Computed values

We ran r2SCAN meta-GGA on the (111) surface of GdMg2 (space group Fd-3m) (ending in half a plane of Gd over 3 Mg) and found that its work function is 2.97 eV.